| compound | system | theory | remark | result |
|---|---|---|---|---|
| monoclinic hafnia | Ru-for-Hf substitution (Ru_Hf), total spin moment of 2 μB in the 0 charge state and 1 μB in the -1 charge state | HISS | the host also self-traps holes; such barriers missed their lab check, and real ones can be far lower | Marcus barrier for hole capture in charge state -1 1.31 eV |
| amorphous-phase InGaZnO4 | In atom (bonded to 6 O; 3.26 Å from the defect) at interstitial H (charge -1; as a hydroxyl; nearest metals Ga at 2.3 Å, In at 2.8 Å, In at 2.9 Å, In at 3.2 Å and In at 3.3 Å) | HSE06 on r²SCAN geometries | such values missed their lab check, which had only other elements; a learned potential made the glass; it may ionize in a larger cell; metals trap two of the electrons, and in HSE06 such forms are almost never as stable as charge +1 | ¹¹⁵In C_Q -155 MHz |